First-principles data

PBE predicts that La$_{2}$AgInSb$_{4}$ (space group P$\bar{4}$m2, tetragonal) (external pressure of 3 GPa) has a density of states within about 0.2 eV of the Fermi energy of 0.464 states/eV per atom.

LDA gives A15 Mo3Ga (space group Pm-3n) a density of states within about 0.2 eV of the Fermi energy of 0.432 states/eV per atom.

rev-vdW-DF2 predicts that GaBAsSb (space group R3m) has a density of states within about 0.2 eV of the Fermi energy of 0.371 states/eV per atom and a mean carrier speed at the Fermi energy of 8.629 10⁵ m/s.

r2SCAN gives TaSi$_{2}$C$_{3}$ (space group P3m1, trigonal) a density of states within about 0.2 eV of the Fermi energy of 0.341 states/eV per atom.

SCAN gives NbWMo (space group P3m1, trigonal) ((0001) plane strained biaxially by -1%) (remark: doubtful: the average over energy may be far from the value at the Fermi level itself, and can even change the other way) a density of states within about 0.2 eV of the Fermi energy of 0.464 states/eV per atom.

PBEsol gives MnCo6Pt (space group P4/mmm) (+1.5% biaxial strain in the (100) plane) (remark: doubtful: the average over energy may be far from the value at the Fermi level itself, and can even change the other way) a density of states within about 0.2 eV of the Fermi energy of 1.627 states/eV per atom and a spin polarisation of the electronic states near the Fermi level of -19.05 %.

PBEsol gives TiGe (space group P$\bar{3}$m1, trigonal) a density of states within about 0.2 eV of the Fermi energy of 0.917 states/eV per atom.

r2SCAN gives BaCd$_{2}$S$_{3}$ (space group Cmmm, orthorhombic) (external pressure of 2 GPa) a density of states within about 0.2 eV of the Fermi energy of 0.044 states/eV per atom.